Calculated properties

trigonal F<sub>6</sub>KNaSe in P312 / r²SCAN+rVV10 / density 2.84 g/cm³ / energy above competing phases 79 meV/atom / cohesive energy 3.48 eV/atom
tetragonal barium ruthenium antimonide BaRu<sub>2</sub>Sb<sub>2</sub> in I4/mmm, non-spin-polarized / r²SCAN / density 7.86 g/cm³ / cohesive energy 4.47 eV/atom / states at Fermi level 0.32 per eV per atom
orthorhombic potassium silver telluride KAg<sub>3</sub>Te<sub>3</sub> in Fmmm / r²SCAN+rVV10 / density 5.84 g/cm³ / energy above competing phases 82 meV/atom / cohesive energy 2.86 eV/atom / states at Fermi level 0.41 per eV per atom
orthorhombic lanthanum rhodium silicide LaRhSi<sub>2</sub> in Cmcm / r²SCAN / density 6.40 g/cm³ / energy above competing phases 5 meV/atom / cohesive energy 5.67 eV/atom / states at Fermi level 0.48 per eV per atom
triclinic ordered Rb<sub>0.4</sub>Na<sub>0.6</sub>N<sub>3</sub> in P-1 / r²SCAN / density 2.26 g/cm³ / cohesive energy 3.96 eV/atom
Ba2Mn2SnP4 in P-4m2 / r²SCAN / density 4.82 g/cm³ / energy above competing phases 60 meV/atom / cohesive energy 3.90 eV/atom
Ta3NiSe in Pmc21 / r²SCAN+rVV10 / density 14.49 g/cm³ / energy above competing phases 173 meV/atom / cohesive energy 6.81 eV/atom / states at Fermi level 0.49 per eV per atom
scheelite-type O<sub>4</sub>PbW / r²SCAN+rVV10 / density 8.52 g/cm³ / energy above competing phases -74 meV/atom / cohesive energy 5.92 eV/atom; vs lab value: density 8.411 g/cm³ (stolzite (scheelite type), 298 K, X-ray density, X-ray diffraction)
trigonal strontium europium chloride SrEu<sub>2</sub>Cl<sub>6</sub> in P-3 / r²SCAN / density 4.31 g/cm³ / energy above competing phases 24 meV/atom / cohesive energy 4.31 eV/atom
Cs3Au3As2 in R-3m / r²SCAN / density 6.98 g/cm³ / energy above competing phases -132 meV/atom / cohesive energy 2.87 eV/atom
Ca2SnBr6 in P-3m1 / r²SCAN+rVV10 / density 3.83 g/cm³ / energy above competing phases 15 meV/atom / cohesive energy 3.66 eV/atom
monoclinic BrCl<sub>4</sub>OP in Cm / optB86b-vdW / density 2.20 g/cm³ / energy above competing phases 55 meV/atom
monoclinic lutetium cobalt manganese oxide Lu<sub>4</sub>CoMnO<sub>8</sub> in P2/m / r²SCAN+U / density 9.33 g/cm³
tetragonal LaNbOSi in P4/nmm / r²SCAN / density 5.69 g/cm³ / energy above competing phases 210 meV/atom / cohesive energy 6.23 eV/atom / states at Fermi level 0.28 per eV per atom
triclinic lithium iron molybdenum oxide Li<sub>4</sub>Fe<sub>5</sub>MoO<sub>10</sub> in P-1 / r²SCAN+U / density 4.94 g/cm³ / energy above competing phases 31 meV/atom
tetragonal potassium strontium magnesium fluoride KSrMgF<sub>5</sub> in P4/nmm / r²SCAN+rVV10 / density 3.75 g/cm³ / energy above competing phases 64 meV/atom / cohesive energy 4.95 eV/atom
tetragonal CsF$_7$Rb$_2$U in P4/mbm / r²SCAN / density 4.89 g/cm³ / energy above competing phases 76 meV/atom / cohesive energy 4.69 eV/atom
Nb2O3 in R-3c / r²SCAN / density 6.68 g/cm³
RhCuGe in Pnma / r²SCAN / density 9.93 g/cm³ / cohesive energy 4.66 eV/atom / states at Fermi level 0.41 per eV per atom
tetragonal BiBrGd<sub>4</sub>O<sub>4</sub> in P4<sub>2</sub>/mmc / r²SCAN+rVV10 / density 8.30 g/cm³ / cohesive energy 6.34 eV/atom / states at Fermi level 0.113 per eV per atom
tetragonal ClLu<sub>3</sub>O<sub>4</sub> in P4/mmm / r²SCAN / density 8.19 g/cm³ / cohesive energy 6.66 eV/atom
LaNb3O6 in R32 / r²SCAN / density 6.26 g/cm³ / cohesive energy 7.02 eV/atom
rhombohedral mercury tungsten oxide Hg<sub>3</sub>WO<sub>6</sub> in R-3 / r²SCAN / density 4.80 g/cm³ / energy above competing phases 179 meV/atom / cohesive energy 3.65 eV/atom
monoclinic H<sub>2</sub>O<sub>3</sub>Sn in Cm / r²SCAN+rVV10 / density 4.44 g/cm³ / energy above competing phases 89 meV/atom / cohesive energy 4.20 eV/atom